Calculated properties

A surface Ga atom (bonded to 4 O; 1.7 Å below the adsorbate-free surface's top heavy atom) beside the adsorbed product of the step O-In(acac)2* + H2O → O-In(OH)(acac)* + Hacac (earlier: In(acac)3 binds at O-H and loses acac as Hacac) on amorphous InGaZnO4 with 6.9 OH per nm² (coverage 0.86 per nm²) was studied in HSE06 ΔSCF on r2SCAN+rVV10 geometries (remark: its lab check passed, but had no case like this; one small patch, and a learned potential made the glass; the surface is metastable, as it has a lower form; its calibration, in a metal, may not carry over; the product may have lower forms), where its Ga 2p3/2 BE (vs. E_vac of the adsorbate-free surface, one-point calibration to experiment) equals 1121.67 eV.
A surface Ga atom (bonded to 3 As, and to Cl of the adsorbate; 0.4 Å below the adsorbate-free surface's top heavy atom) beside reacted SiCl4 (split into Cl3Si (on As) and Cl (on Ga)) on bare, unpassivated (110) In0.5Ga0.5As (coverage 0.69 per nm²) was studied in HSE06 ΔSCF on r2SCAN+rVV10 geometries (remark: its lab check passed, but had no case like this; the alloy is an ordered stand-in; its calibration, in a metal, may not carry over; other products may be lower), where its Ga 2p3/2 BE (vs. E_vac of the adsorbate-free surface, one-point calibration to experiment) equals 1121.96 eV.
Within HSE06 ΔSCF on r2SCAN+rVV10 geometries, a surface Ga atom (bonded to 5 O; 1.6 Å below the adsorbate-free surface's top heavy atom) beside the adsorbed product of the step O-H* + Si2Cl6 → O-Si(SiCl3)Cl2* + HCl (SiCl3 = trichlorosilyl) on hydroxylated (010) surface of β-Ga2O3 with OH densities of 5.8 nm⁻² (terminal) and 5.8 nm⁻² (bridging) (coverage 0.73 per nm²) (remark: its lab check passed, but had no case like this; its calibration, in a metal, may not carry over; the product may have lower forms) is found to have a Ga 2p3/2 BE (vs. E_vac of the adsorbate-free surface, one-point calibration to experiment) of 1122.99 eV.
A Ga atom (in Cl5Ga2; bonded to 3 Cl, and to O of the surface) of the adsorbed product of the step O-H* + Ga2Cl6 → O-Ga2Cl5* + HCl on hydroxyl-terminated α-Al2O3(0001) at a bridging OH coverage of 15.3 nm⁻² (coverage 0.73 per nm²) was studied in PBEsol ΔSCF on r2SCAN+rVV10 geometries (remark: its lab check passed, but had no case like this; its calibration, in a metal, may not carry over; the product may have lower forms), where its Ga 2p3/2 BE (vs. E_vac of the adsorbate-free surface, one-point calibration to experiment) equals 1122.01 eV.